Simulation summary

Compound & Space group & System & Functional & Remark & Average outward displacement of the defect's nearest neighbors [Å] & Largest displacement of a host atom [Å] \\
\hline
ordered Ge$_{0.5}$Si$_{2.5}$N$_4$ & Pm, monoclinic & neutral Si vacancy (site 2 of 5), calculated in a cell of 28 atoms & PBE & - & 0.082 & 0.147 \\
Rb$_4$AgFeF$_8$ & C2/m, monoclinic & neutral Rb vacancy (site 1 of 2), calculated in a cell of 28 atoms & PBEsol & not the ground state & 0.156 & 0.356 \\
TeSe$_2$ & P4$_3$2$_1$2, tetragonal & neutral antisite Se on the Te sublattice, calculated in a cell of 24 atoms & PBE & - & -0.060 & 0.167 \\
TaMo$_3$S$_8$ & Pmm2, orthorhombic & neutral S vacancy (site 1 of 4), calculated in a cell of 24 atoms & r²SCAN+D3(BJ) & - & -0.017 & 0.053 \\
tetragonal germanium disulfide & I$\bar{4}$2d, tetragonal & neutral S vacancy, calculated in a cell of 30 atoms & PBEsol & - & -0.335 & 0.533 \\
TiMoS$_2$Se$_2$ & P3m1, trigonal & neutral antisite Se on the S sublattice (next to 3 Mo), calculated in a cell of 24 atoms & rVV10 & - & 0.031 & 0.041 \\
melilite-type Ba$_2$ZnGe$_2$O$_7$ & - & neutral O vacancy (next to 1 Ge), calculated in a cell of 24 atoms & r²SCAN & - & -0.102 & 0.140 \\
MoP (molybdenum phosphide) & P3m1, trigonal & neutral Mo vacancy, biaxial ε$_∥$ = +2.4% on (0001), 36 atoms/cell & PBEsol & - & -0.036 & 0.043 \\